Simulation summary

La3Au3Sb4 [I-43d] by r2SCAN+rVV10, harmonic -> single-axis r.m.s. atomic displacement √⟨u²⟩ of Sb at T = 298 K (r2SCAN with van der Waals correction) 0.084 Å